Computed values

transition-state theory on optB88-vdW//r2SCAN+rVV10 (no better than guessing on published processes) predicts that the initial uptake of RuO4 after the inhibitor trimethoxy(propyl)silane (100 Pa; a full layer wherever it stays) on clean TiN(100) vs. a-SiO2 with 4.1 OH/nm² (precursor gas at 10 Pa) (remark: r2SCAN+rVV10 missed its lab check on sticking probabilities; first steps on ideal surfaces, not a film's selectivity; one patch of a glass that a learned potential made; the limits are for a further step that takes 1 s or no time; the slab has a lower form; this approach missed its lab check on selectivity; uptake on TiN(100) may be too high) has a lower limit of log10 of the uptake rate on TiN(100) over that on SiO2 (150 °C) of 10.1, a lower limit of log10 of the uptake rate on TiN(100) over that on SiO2 (250 °C) of 6.8, a lower limit of log10 of the uptake rate on TiN(100) over that on SiO2 (350 °C) of 6.1, a upper limit of log10 of the uptake rate on TiN(100) over that on SiO2 (150 °C) of 22.2, a upper limit of log10 of the uptake rate on TiN(100) over that on SiO2 (250 °C) of 7.8 and a upper limit of log10 of the uptake rate on TiN(100) over that on SiO2 (350 °C) of 9.1.